Calculated properties

Q: What does mBEEF give for monoclinic BaHfSb2O8 in C2/m?
A: The volume per atom is 17.6 Å³ per atom.

Task: estimate the rev-vdW-DF2 result for rhombohedral LaH2Br in R-3m.
Answer: effective mass of electrons 2.90 m_0

Task: estimate the AM05 result for Ba2TiSnO6 in Fm-3m (-1.5% biaxial strain in the (001) plane).
Answer: strain energy E_s 6.362 meV per atom and average in-plane stress (tensile positive) -5.274 GPa

Q: What does DFT-r2SCAN give for monoclinic Hf5Ir in C2/m?
A: The DOS within ~0.2 eV of E_F is 0.992 states/eV per atom, the VRH shear modulus G is 59.29 GPa, the E_Hill is 152.5 GPa, the Poisson's ratio ν_H in the Hill approximation is 0.286, the longitudinal wave speed c_L in a polycrystal is 3.681 km/s and the v_t (polycrystal) is 2.014 km/s.

Task: estimate the rev-vdW-DF2 result for Cr3C2 in Pnma (at 4.5 GPa).
Answer: DOS within ~0.4 eV of E_F 0.700 states/eV per atom

Q: What does DFT-r2SCAN give for orthorhombic Au2In in Pnma?
A: The DOS within ~0.4 eV of E_F is 0.274 states/eV per atom.

Q: What does N12 give for hexagonal URhSn in P-62m?
A: The magnetization M is 0.72 μB/atom.

Task: estimate the rev-vdW-DF2 result for trigonal HfZr2Se6 in P-31c.
Answer: volume per atom 25.2 Å³ per atom

Q: What does rVV10 give for CH3I in P21/c?
A: The volume per atom is 15.7 Å³ per atom.

Q: What does r2SCAN+D3(BJ) give for triclinic C3H3P7S3 in P-1?
A: The ΔE_f is 0.14 eV per atom.

Task: estimate the DFT-PBEsol result for Li2MnSnSe4 in I-4 (+1.5% biaxial strain in the (110) plane).
Answer: magnetization M 0.00 μB/atom

Q: What does DFT-PBEsol give for YScCO in P63mc?
A: The volume per atom is 15.1 Å³ per atom.

When unstrained CuInS2 (chalcopyrite, I-42d) is measured, the band gap is 1.53 eV.
Task: estimate the evGW0@r2SCAN result for CuAu-type CuInS2 ((001) plane strained biaxially by +1.6%, remaining dimensions unchanged).
Answer: calculated smallest valence-to-conduction band gap at the same k-point 0.394 eV and median energy of optical transitions 4.494 eV

Q: What does DFT-PBEsol give for tetragonal Ru4Ni5 in I4/m (using the Fe4Ni5 cell parameters)?
A: The average distance from each atom to its closest neighbor is 2.374 Å and the mean distance d_avg of the 13 nearest atoms from the Ru site is 2.558 Å.

Task: estimate the DFT-HSE06 result for SrCaS2O8 in R-3.
Answer: effective mass of electrons 0.48 m_0

Q: What does DFT-r2SCAN give for rhombohedral Sc2MnTiO6 in R3?
A: The lattice constant a is 5.261 Å, the lattice parameter c is 14.14 Å, the ρ_calc is 4.242 g/cc and the average distance from each atom to its closest neighbor is 1.999 Å.